formula & symmetry & system & functional & remark & result & experiment \\
\hline
Cs2KGaCl6 & F-43m & - & PET-OMat-S (machine-learned potential) & - & volume per atom 35.8 Å3/atom & - \\
BiI3-type VBr$_{3}$ & - & sheet, N = 2 layers & HSE06 & - & magnetic moment 0.50 Bohr magnetons per atom & - \\
2H-WS$_{2}$ & P6$_{3}$/mmc, #194 & (0001) biaxial strain, ε$_{∥}$ = +2.4% & GFN1-xTB (tight binding) & - & theoretical largest spacing between adjacent energy levels near the Fermi level 1.665 eV; theoretical highest occupied to lowest unoccupied eigenvalue gap 1.665 eV & unstrained WS2 (2H, P63/mmc): band gap 1.35 eV (single crystal, 300 K, indirect, optical absorption) \\
trigonal HfSeS & P3m1, #156 & sheet, N = 3 layers & PET-OMAD-S+D3(BJ) (machine-learned potential) & - & cleavage energy E$_{cl}$ 0.68 J m⁻² & - \\
cubic Al$_{2}$CoIr & Fm$\bar{3}$m, #225 & (110) slab, 12.4 Å thick & PBEsol & - & electron work function 5.01 eV & - \\
NaCl-type CaS & - & - & WC & - & theoretical E$_{gap}$ 2.17 eV & band gap 4.41 eV \\
rhombohedral ZnCu & R$\bar{3}$m, #166 & (11$\bar{2}$0) slab, 7.8 Å thick & LDA & - & mean NN distance 2.455 Å; slab thickness d between the centres of the outermost atoms 6.376 Å; minimum nearest-neighbour distance 2.401 Å & - \\
Si2CGe & R3m & - & PBE & - & E$_{f}$ 0.36 eV atom⁻¹ & - \\
orthorhombic NiFeB$_{2}$ & Amm2, #38 & (010) slab, 8.6 Å thick & PET-OMat-S (machine-learned potential) & - & specific surface energy 2.84 J m⁻² & - \\
Cr$_{2}$Si$_{2}$TeS$_{5}$ & - & sheet & PBE & not the ground state & magnetic moment 0.60 Bohr magnetons per atom & - \\
InPd$_{2}$Sb & - & (100) film, ~8 Å thick, indexed on the ordered crystal's axes, outermost In replaced by Sn & PBE & - & D(E) averaged from about 0.2 eV below to about 0.2 eV above E$_{F}$ 0.397 states/eV per atom & - \\
Mg2SnSiN4 & I-4 & (100) surface, 9.4 Å film & PBEsol & - & electron affinity 5.08 eV & - \\